First-principles data

* the reaction Ru(acac)2(CO)2(g) + 3 AlH3(N(CH3)3)(g) → Ru(s) + 3 AlH2(acac)(g) + 3/2 N(CH3)3(g) + 3/2 HCN(g) + 4 H2(g), acac: acetylacetonate: optB88-vdW//rev-vdW-DF2 (remark: this method missed its lab check, putting depositions too far uphill) electronic reaction energy -0.71 eV, reaction free energy with each gas at 1 bar (200 °C) -5.50 eV, reaction free energy with each gas at 1 bar (300 °C) -6.33 eV, reaction free energy with each gas at 1 bar (400 °C) -7.17 eV
* amorphous HfSiO4, one Ne atom: rev-vdW-DF2 on r²SCAN+rVV10 geometries (remark: not checked against measurements; a learned potential made the glass) solution energy at the lowest site (from the free gas, negative if bound, median over 5 cells) -0.12 eV
* orthorhombic zirconium monosilicide (ZrSi) [Cmcm], nitrogen interstitial (N_i): r²SCAN + defect scattering theory (remark: not checked against measurements; another form has nearly the same energy) residual resistivity in the dilute limit (averaged over directions) 47.6 μΩ cm per at.%, residual resistivity in the dilute limit (along a) 62.9 μΩ cm per at.%, residual resistivity in the dilute limit (along b) 47.8 μΩ cm per at.%, residual resistivity in the dilute limit (along c) 32.1 μΩ cm per at.%
* TiCp(NMe2)3 adsorbed on bare C54-TiSi2(001), coverage 0.64 per nm², intact: r²SCAN+rVV10 (remark: the thin slab distorts; the surface is metastable, as it has a lower form) deformation energy of the surface 0.05 eV, deformation energy of the adsorbate 0.19 eV, interaction energy of the deformed adsorbate and surface -1.68 eV, nonlocal dispersion term of the adsorption energy -0.80 eV
* boron at the Σ3 (111) coherent twin boundary with a [1-10] tilt axis in fcc rhodium, interstitial, 5.33 solute atoms per nm²: PBEsol + Landauer transport (remark: the same calculation in r2SCAN missed its lab check on pure metals' clean boundaries; the solute hardly binds there; the solute's site lies off the boundary plane; may not be converged) specific resistance added to the clean boundary's 0.124 fΩ m², specific resistance 0.202 fΩ m², mean electron reflection probability 30.7 %, Landauer conductance per area 1.524 ×10¹⁵ S/m²
* α-cristobalite SiO2(101) slab terminated by single silanols at a coverage of 4.9 nm⁻², reaction O-H* + Ru(EtCp)2 → O-Ru(EtCp)* + EtCpH (Ru(EtCp)2 = bis(ethylcyclopentadienyl)ruthenium) at a full inhibitor layer of (dimethylamino)trimethylsilane (bound by SiMe3(NMe2) + H* → SiC3H9* + C2H7N; 2.5 per nm²), 1.63 nm² cell: rev-vdW-DF2//r²SCAN+rVV10 (remark: not checked against measurements; a higher saddle may lie on the way) transition-state energy (relative to the separated reactants) 3.21 eV, activation barrier (from the adsorbed state) 3.76 eV
* trigonal Pt2Al3 [P-3m1], random substitution of aluminum by platinum, 6.0 per 100 lattice sites, or 10% of the Al sites: r²SCAN on PBEsol geometries rough share of the projected density of states at the Fermi level (on Al) 14 %, rough share of the projected density of states at the Fermi level (on Pt) 86 %
* silicon (100)-(2×1) surface, dimer dangling bonds each saturated by one H, reaction Si-H* + ZrCp(NMe2)3 → Si-Zr(C5H5)(NMe2)2* + HNMe2 (ligand exchange on a hydrogen-ended surface), 1.18 nm² cell: ωB97M-V//r²SCAN+rVV10 (remark: not checked against measurements; a lower path may exist) activation barrier (from the adsorbed state) 0.76 eV, transition-state energy (relative to the separated reactants) -0.05 eV, reverse barrier (from the adsorbed products) 0.81 eV, overall barrier (largest rise from any state to a later one, desorption included) 0.76 eV
* β-silicon nitride, arsenic on the nitrogen site (As_N), 6h N site, charge +2, As relaxed off the site, like an interstitial beside a vacancy, no free-carrier scattering, 1e20 defects/cm³: r²SCAN + T-matrix and Boltzmann transport (remark: this method missed its lab check on dopants that give free carriers; the defect's scattering is probably a little low; this method makes the pure crystal's conductivity far too high) mean phonon-defect scattering rate from the force-constant change alone (2 THz) 9.4 ns⁻¹, mean phonon-defect scattering rate from the force-constant change alone (3 THz) 180 ns⁻¹, mean phonon-defect scattering rate from the force-constant change alone (4 THz) 190 ns⁻¹, mean phonon-defect scattering rate from the force-constant change alone (6 THz) 190 ns⁻¹, mean phonon-defect scattering rate from the force-constant change alone (8 THz) 170 ns⁻¹, mean phonon-defect scattering rate from the force-constant change alone (12 THz) 200 ns⁻¹
* amorphous InGaZnO4 (cooled at 270 K/ps), O atom (neighbours Ga at 1.88 Å (which has 3 O), Zn at 2.07 Å (4 O), In at 2.34 Å (6 O), In at 2.39 Å (5 O); 2.88 Å from the defect) at an O vacancy holding one H (charge +1; as H on metal; the missing O was bonded to 1 In and 2 Ga; nearest metals Ga at 1.8 Å, Ga at 2.0 Å, In at 2.5 Å, In at 3.2 Å and Zn at 3.2 Å): LAK on r²SCAN geometries (remark: such values missed their lab check; a learned potential made the glass; includes a lasting rearrangement of the glass) quadrupole coupling C_Q of ¹⁷O -3.36 MHz, field-gradient asymmetry η 0.32
* freestanding (100)-oriented rutile GeO2 (P42/mnm) film 8 cation layers thick, bare: r²SCAN+rVV10 (remark: not checked against measurements) mean bond length of O bound to 2 cations (at the surface) 1.81 Å, mean Bader charge of O bound to 2 cations (at the surface) -1.17 e, mean bond length of O bound to 3 cations (at the surface) 1.93 Å, mean Bader charge of O bound to 3 cations (at the surface) -1.27 e
* adsorbed atomic hydrogen on the pristine β-Mo2N(001) surface, coverage 0.69 per nm²: RPBE (remark: the same calculation in r2SCAN+rVV10 missed its lab check; the surface is metastable, as it has a lower form) adsorption energy (negative if bound) -2.59 eV, adsorption energy (against half a free H2 molecule) -0.30 eV
* gas-phase reaction Pt(CO)3(CNMe) → Pt(CO)3 + CNMe, CNMe: methyl isocyanide: r²SCAN-D4//PBE0-D3(BJ) (remark: not checked against measurements) bond dissociation enthalpy at 298 K 84.6 kJ/mol
* O vacancy near the interface of amorphous HfO2 on single-layer WS2, 4.2 Å into the amorphous HfO2 from interface 1, at a site bonded to 3 Hf: TASK (remark: one site in one model; one charge is only metastable; the same calculation in HSE06 missed its lab check) transition level above valence band of monolayer WS2 (+1/0) 2.45 eV
* cubic zirconium nitride (ZrN) [Fm-3m], random distribution of zirconium vacancies, 5.8 per 100 lattice sites, or 12% of the Zr sites: PBEsol shortest distance from Zr to the nearest Zr 3.03 Å, shortest distance from Zr to the nearest N 1.93 Å, shortest distance from N to the nearest N 2.87 Å
* 4H-silicon carbide [P63mc], chlorine on the carbon site next to nitrogen on the carbon site (Cl_C–N_C), 4H polytype, charge +2, on the C site with 4 Si at 1.88 to 1.90 Å, atom: N with 3 Si at 1.75 to 1.78 Å, part of the defect: r²SCAN ΔSCF (remark: such values missed their lab check) core-level N 1s binding-energy shift (relative to N on C's site at charge +1) -1.43 eV, initial-state part of the N 1s shift (relative to N on C's site at charge +1) -1.42 eV, final-state (screening) part of the N 1s shift (relative to N on C's site at charge +1) -0.01 eV
* Co/Si-terminated CoSi(100) with one Co atom 0.1 Å below the surface replaced by As: RPBE on rescaled rev-vdW-DF2 geometries (remark: the same calculation in rev-vdW-DF2 missed its lab check on pure metals; metastable, as the impurity lies lower away from the site) segregation energy (from the like site 4.3 Å deep, negative if this site is favored) -3.91 eV
* fluorinated MgO(111), with 13.1 bridging F per nm², Cl atom (bonded to Al; one of 3 alike) of intact adsorbed AlCl3, coverage 1.09 per nm²: PBEsol ΔSCF on r²SCAN+rVV10 geometries (remark: not checked against measurements) core-level Cl 2p3/2 binding-energy shift (relative to Cl bonded to Al in gaseous AlCl3) -2.04 eV
* Ce-substituted Pca2₁ Hf0.5Zr0.5O2, 3.12% of cation sites, stress-free, one quasi-random Zr16Hf15CeO64 cell: PBEsol (remark: not checked against measurements) mean optical permittivity 5.42
* [Mn(OH)(H2O)5]+ in water, octahedral, sextet: ωB97M-V/SMD//B3LYP-D4 with no outer waters Wiberg bond order from Mn to hydroxide 0.33, lowest Wiberg bond order from Mn to water 0.12, highest Wiberg bond order from Mn to water 0.13
* AlN (wurtzite), La content 16.7% of cation sites, (0001) film at -3% biaxial strain, one quasi-random Al40La8N48 cell: PBEsol (remark: not checked against measurements) lattice constant a 3.153 Å, lattice constant c 5.299 Å
* perovskite-type LaAlO3, (001) film at +1% biaxial strain, space group Imma, pseudocubic axes a ≤ b: PBEsol on r²SCAN+rVV10 geometries (remark: not checked against measurements) mean Born effective charge of La along a 4.48 e, mean Born effective charge of La along b 4.48 e, mean Born effective charge of La along c 4.34 e, mean Born effective charge of Al along a 2.93 e, mean Born effective charge of Al along b 2.93 e, mean Born effective charge of Al along c 2.92 e
* amorphous indium gallium zinc oxide with an atomic ratio of In:Ga:Zn = 5:1:3, Ga atom (bonded to 4 O; 3.35 Å from the defect) at an O vacancy holding one H (charge +1; as H on metal; the missing O was bonded to 1 Ga and 2 Zn; nearest metals Ga at 1.9 Å, Zn at 2.0 Å, Zn at 2.3 Å, In at 3.0 Å and Ga at 3.4 Å): r²SCAN (remark: such values missed their lab check; a learned potential made the glass) quadrupole coupling C_Q of ⁷¹Ga 18.6 MHz, field-gradient asymmetry η 0.10
* m-ZrO2 (010) slab in vacuum (P21/c, 6 cation layers), with 3 H2O taken up on each face per 27 Å² cell: HSE06 on r²SCAN+rVV10 geometries (remark: the same calculation in r2SCAN+rVV10 missed its lab check) surface energy (mean of both faces, relative to the crystal and free H2O at 0 K) -0.39 J/m², energy change from the bare film (per H2O taken up, negative if favorable) -0.938 eV